Relaxed structures from a DFT study of the reaction H* + H* → H2(g) (recombinative desorption) at two bonded surface atoms (In-H and P-H) on otherwise clean InP(111)A-2×2

They can include metastable forms and reference structures, such as a clean host or a free molecule. Learned potentials proposed many of the starting structures, and made any amorphous part.

A slab (H11In45P48), relaxed in r2SCAN+rVV10 with the first 33 atoms held:
104
Lattice="14.4172 0 0 7.2086 12.4857 0 0 0 27.5" pbc="T T F"
H 7.209 0 6
H 3.604 2.081 6
H 10.813 2.081 6
H 14.417 4.162 6
H 3.604 6.243 6
H 10.813 6.243 6
H 7.209 8.324 6
H 10.813 10.405 6
H 18.022 10.405 6
P 0 0 7.43
P 7.209 0 7.43
P 3.604 2.081 7.43
P 10.813 2.081 7.43
P 7.209 4.162 7.43
P 14.417 4.162 7.43
P 3.604 6.243 7.43
P 10.813 6.243 7.43
P 7.209 8.324 7.43
P 14.417 8.324 7.43
P 10.813 10.405 7.43
P 18.022 10.405 7.43
In 2.403 0 8.28
In 9.611 0 8.28
In 6.007 2.081 8.28
In 13.216 2.081 8.28
In 2.403 4.162 8.28
In 9.611 4.162 8.28
In 6.007 6.243 8.28
In 13.216 6.243 8.28
In 9.611 8.324 8.28
In 16.82 8.324 8.28
In 6.007 10.405 8.28
In 13.216 10.405 8.28
P 9.61 0 10.8
P 5.97 2.032 10.833
P 13.186 2.131 10.834
P 2.404 4.162 10.8
P 9.67 4.162 10.835
P 13.19 6.203 10.83
P 5.98 6.29 10.836
P 9.613 8.322 10.799
P 16.879 8.327 10.835
P 5.981 10.351 10.834
P 13.184 10.451 10.836
P 9.668 12.484 10.836
In 1.19 2.061 11.628
In 8.39 2.101 11.618
In 4.828 4.164 11.644
In 8.401 6.224 11.636
In 15.61 6.264 11.627
In 12.033 8.323 11.648
In 8.4 10.42 11.633
In 15.603 10.385 11.633
In 19.248 12.481 11.622
In 12.021 4.174 11.801
In 4.807 8.321 11.813
In 12.014 12.483 11.814
P 1.208 2.09 14.186
P 8.393 2.07 14.173
P 4.81 4.161 14.199
P 15.63 6.242 14.181
P 8.423 6.253 14.19
P 11.983 8.288 14.2
P 8.42 10.384 14.192
P 15.613 10.413 14.191
P 19.213 12.477 14.181
P 12.032 4.185 14.324
P 4.808 8.321 14.338
P 12.008 12.48 14.339
In 10.79 2.075 15.004
In 7.233 4.172 15.037
In 14.398 8.32 15.004
In 7.215 12.478 14.991
In 7.241 0.001 15.139
In 3.586 2.12 15.131
In 14.474 4.172 15.124
In 3.584 6.202 15.135
In 7.253 8.313 15.14
In 10.801 10.349 15.135
In 17.992 10.434 15.119
In 10.767 6.243 15.21
P 10.839 2.232 17.566
P 7.189 4.17 17.606
P 14.404 8.318 17.606
P 7.244 12.421 17.607
P 7.478 0.03 17.722
P 3.424 2.346 17.716
P 14.78 4.216 17.707
P 17.847 6.004 17.719
P 10.662 6.51 17.742
P 7.504 8.298 17.727
P 10.674 10.132 17.723
P 17.874 10.664 17.708
In 5.891 1.965 17.815
In 13.341 2.198 17.813
In 13.095 6.071 17.825
In 5.895 6.377 17.806
In 16.97 8.335 17.789
In 5.902 10.199 17.796
In 13.136 10.555 17.799
In 9.839 12.474 17.788
H 10.386 0.977 18.045
In 9.617 4.335 18.547
H 9.545 4.094 20.265
